Simulation summary

formula	functional	remark	harmonic cV at 500 K [J/(g K)]	harmonic cV at 600 K [J/(g K)]
Al-Zr-Ba-Si-O glass (cation ratio Al:Zr:Ba:Si = 70:12:11:7)	r2SCAN+rVV10	a learned potential made the glass	0.749	0.786